First-principles data

Q: What does HSE06 give for a neutral Al vacancy (site 1 of 2) in InAl3Sb4 (I-42m) (32-atom cell, from the pure elements) (remark: doubtful: it includes the strain energy of another functional's geometry)?
A: The defect formation energy is 3.34 eV.

Task: estimate the PET-OMAD-S (machine-learned potential) result for the neutral Y_Cu defect (12-fold site) in YCu3Al2 (Cmmm) (36-atom simulation cell, with respect to the elemental phases).
Answer: defect formation energy 2.21 eV

Q: What does PET-OMat-S (machine-learned potential) give for the neutral V_Zn defect (site 5 of 5) in Hg2Zn5S6Te (R3m) (42-atom simulation cell, with respect to the elemental phases)?
A: The defect formation energy is 1.65 eV.

Task: estimate the r2SCAN+D3(BJ)-ATM+SOC result for the neutral V_La defect (site 2 of 2) in La3TiPd12 (P4/mmm) (32-atom simulation cell, with respect to the elemental phases) (remark: doubtful: it includes the strain energy of another functional's geometry).
Answer: defect formation energy 5.09 eV

Task: estimate the r2SCAN+D3(BJ) result for the neutral V_Zr defect in ScZr2ZnN (P4/mmm) (30-atom simulation cell, with respect to the elemental phases).
Answer: defect formation energy 2.30 eV

Q: What does PET-OMAD-S (machine-learned potential) give for a neutral Te interstitial in Be5Zn5S8Te2 (Cm) (40-atom cell, from the pure elements)?
A: The defect formation energy is 4.15 eV.

Q: What does HSE06 give for the neutral S_Se defect (site 2 of 2) in ordered ZnS0.5Se0.375Te0.125 (Pmm2) (32-atom simulation cell, with respect to the elemental phases) (remark: doubtful: it includes the strain energy of another functional's geometry)?
A: The defect formation energy is -0.17 eV.

Q: What does r2SCAN+D3(BJ) give for the neutral V_H defect in Cu2PtC6N8H6 (P-3m1) (69-atom simulation cell, with respect to the elemental phases)?
A: The defect formation energy is 2.02 eV.